Formula  Space group  Theory  Formation energy [eV per atom]
Bi8O8Te3S  P4/mmm, #123  DFT (PBEsol)  -0.98